{"formula": "Mn(H2PO4)2·2H2O", "sg": "P21/c", "case": "(100) surface, ending in half a plane of O over H", "xc": "r2SCAN+U+rVV10", "local magnetic moment of the topmost Mn atoms [Bohr magnetons]": 4.24}
{"formula": "cubic GaV₄S₈", "case": "(1 1 0) facet, outermost layer S, subsurface S and V", "xc": "r2SCAN", "local magnetic moment of the topmost V atoms [Bohr magnetons]": 0.38}
{"formula": "InAlVF₆", "sg": "P312", "case": "(0001) facet, outermost layer half a layer of In, subsurface 3 F", "xc": "r2SCAN+U", "local magnetic moment of the topmost V atoms [Bohr magnetons]": 2.26}
{"formula": "GeV4Se8", "sg": "I-4m2", "case": "(110) surface, ending in 2 Se over 2 Se and 2 V", "xc": "r2SCAN", "local magnetic moment of the topmost V atoms [Bohr magnetons]": 1.64}
{"formula": "SrV4O8", "sg": "C2/m", "case": "(001) surface, ending in half a plane of Sr over 4 O", "xc": "r2SCAN", "local magnetic moment of the topmost V atoms [Bohr magnetons]": 1.09}
{"formula": "Ni₃Se₄O₁₀Cl₂", "sg": "C2/m", "case": "(0 2 1) facet, outermost layer O (out of SeO), subsurface Se (out of SeO) and NiO₂Cl", "xc": "r2SCAN+U", "local magnetic moment of the topmost Ni atoms [Bohr magnetons]": 1.67}
{"formula": "Ba₂NiF₆", "sg": "I4/mmm", "case": "(1 0 1) facet, outermost layer half a layer of F, subsurface Ba", "xc": "r2SCAN+U", "local magnetic moment of the topmost Ni atoms [Bohr magnetons]": 1.70}
{"formula": "NiIrO₄", "sg": "Cmmm", "case": "(1 1 0) facet, outermost layer half a layer of Ni, subsurface O", "xc": "r2SCAN", "local magnetic moment of the topmost Ni atoms [Bohr magnetons]": 1.19}
{"formula": "Tl2CeP2S7", "sg": "P21/c", "case": "(10-2) surface, ending in Tl over S", "xc": "r2SCAN+rVV10", "local magnetic moment of the topmost Ce atoms [Bohr magnetons]": 0.98}
{"formula": "GaCrTaO₆", "sg": "P4₂nm", "case": "(1 0 0) facet, outermost layer 3 O, subsurface GaCrTa", "xc": "r2SCAN", "local magnetic moment of the topmost Cr atoms [Bohr magnetons]": 0.82}
{"formula": "Ca₂MnHfO₆", "sg": "P2₁/c", "case": "(0 1 0) facet, outermost layer O, subsurface O and Ca", "xc": "r2SCAN+U", "local magnetic moment of the topmost Mn atoms [Bohr magnetons]": 2.41}
{"formula": "LuCo₃B₂", "sg": "P6/mmm", "case": "(112̄0) facet, outermost layer half a layer of Co, subsurface LuCoB₂", "xc": "r2SCAN", "local magnetic moment of the topmost Co atoms [Bohr magnetons]": 1.67}
{"formula": "rhombohedral FeF3", "sg": "R-3c", "case": "(10-14) surface, ending in F over FeF", "xc": "r2SCAN+U", "local magnetic moment of the topmost Fe atoms [Bohr magnetons]": 3.82}
{"formula": "Rb₂VO(P₂O₇)", "sg": "P2₁2₁2₁", "case": "(0 0 1) facet, outermost layer O, subsurface O and O", "xc": "r2SCAN+U", "local magnetic moment of the topmost V atoms [Bohr magnetons]": 0.71}
{"formula": "Rb₂Cu(H₂P₂O₇)₂·2H₂O", "sg": "P1̄", "case": "(0 1 0) facet, outermost layer half a layer of O, subsurface H", "xc": "r2SCAN", "local magnetic moment of the topmost Cu atoms [Bohr magnetons]": 0.74}
{"formula": "rhodium dioxide (RhO₂)", "sg": "P4₂/mnm", "case": "(1 0 0) facet, outermost layer O, subsurface Rh", "xc": "r2SCAN", "local magnetic moment of the topmost Rh atoms [Bohr magnetons]": 0.43}